At the GGA-PBE level, DyPt2Ga in P63/mmc shows a formation energy of -1.05 eV per atom. At the r2SCAN+rVV10 level, rhenium tetrachloride in P2/m shows a formation energy of -0.84 eV per atom. According to r²SCAN, Sr2LaVO6 in Cmc21 has a volume of 16.4 Å³ per atom. According to r2SCAN+U, Co4Sb2O7 in P3m1 has a volume of 15.0 Å³ per atom. At the r²SCAN level, Cr2MoAsO8 in Immm shows a magnetic moment of 0.00 μB per atom. At the r2SCAN+U level, CrVBO7 in P1 (no spin) shows a volume of 14.0 Å³ per atom. According to HSE, Li3YBi2 in I-42d has a computed least direct gap of 1.77 eV. At the r2SCAN+U level, Na4FeO5 in C2/m shows a mass that the first step gives off as O2 of 7.0 %. According to r2SCAN+U, BaNd2NiO5 in Immm (remark: 4f levels left out) has a computed band gap of 2.57 eV. According to derived from the filling of voids (a learned potential's choice of filling), LiV2O4 spinel (element: Li) has a capacity on filling it with Li of 149 mAh/g. At the r2SCAN+rVV10 level, Ag2TcBr6 in R-3 shows a largest atomic moment of 2.15 μB, a magnetisation of 0.00 T and a lead of parallel spins over the best other order of -19 meV per magnetic atom. According to HSE06, on r2SCAN's cells, LiCu3S2 in P21 has a HSE06 gap's slope with pressure of -111.5 meV per GPa. According to r2SCAN with spin-orbit coupling, KSnAs in P63mc has a Rashba coefficient of the conduction edge in r2SCAN of 0.56 eV Å, a share of the conduction edge's spins on one axis in r2SCAN of 50 %, an overall share of the conduction edge's spins on one axis in r2SCAN of 50 % and a valley splitting of the valence edge in r2SCAN of 0.000 meV. According to r2SCAN+rVV10, double perovskite NaLa2RuO6 has a formation energy of -2.70 eV per atom. According to crystal optics for second-harmonic generation (r2SCAN+rVV10's bands, shifted to HSE06's gap), MgCdS2 in F-43m (wavelength: 2090) has a birefringence at 2090 nm of 0.000. At the HSE level, Ba3Ac2Sb2Se3 in R3m shows a computed band gap of 0.67 eV. At the r2SCAN+rVV10 level, Rb2ZnGeSe4 in I-42m shows a formation energy of -0.97 eV per atom. At the r²SCAN level, Sc2CuGa3 in Pmm2 shows a density of 5.90 g/cm³, an energy above competing phases of 31 meV/atom, a cohesive energy of 4.01 eV/atom and a states at Fermi level of 0.58 per eV per atom. At the r²SCAN level, Li3Zn2B2O5(BO3) in Amm2 shows a magnetic moment of 0.00 μB per atom. According to HSE, Pt5Te2Cl8 in C2/m has a computed least direct gap of 2.17 eV. At the r²SCAN level, YMn2O4 in P-1 shows a volume of 11.2 Å³ per atom. According to r2SCAN+U, LiAgCrF6 in C2/c has a largest atomic moment of 2.38 μB and a magnetisation of 0.44 T. According to r2SCANh, KLi2NbO4 in I-42m has a volume of 13.2 Å³ per atom. According to r²SCAN, RbMn2Te2 in Fmmm has a formation energy of -0.72 eV per atom.